monoclinic HfO2 [P21/c], C on O's site, on the O site with 3 Hf neighbours at a mean 2.08 Å, net spin 0 μB at charge +6 and 1 μB at charge +5
functional: DD-r2SCAN
remark: it has rearranged away from the named sites; one charge is never the lowest (negative U); an unsure charge correction
mass-weighted atomic displacement between the relaxed +6 and +5 charge states: 3.26 amu^½ Å
maximum displacement of any atom between the q = +6 and q = +5 geometries: 0.27 Å

gallium mononitride (GaN), tungsten interstitial defect, net spin 1 μB at charge +1 and 0 μB at charge 0
functional: HISS
remark: the same atoms are lower as another defect
mass-weighted atomic displacement between the relaxed +1 and 0 charge states: 2.09 amu^½ Å
maximum displacement of any atom between the q = +1 and q = 0 geometries: 0.09 Å

beta-Si3N4 [P63/m], Os on Si's site, net spin 2 μB at charge -4 and 1 μB at charge -5, in a metastable form at charge -4
functional: DD-r2SCAN
remark: one charge is never the lowest (negative U); an unsure charge correction
mass-weighted atomic displacement between the relaxed -4 and -5 charge states: 1.62 amu^½ Å
maximum displacement of any atom between the q = -4 and q = -5 geometries: 0.10 Å

zinc-blende SiGe, vanadium interstitial defect, an ordered alloy, net spin 2 μB at charge +1 and 1 μB at charge 0, in a metastable form at charge +1
functional: HISS
remark: a lower electronic state was found; the spin is unsure
mass-weighted atomic displacement between the relaxed +1 and 0 charge states: 1.71 amu^½ Å
maximum displacement of any atom between the q = +1 and q = 0 geometries: 0.09 Å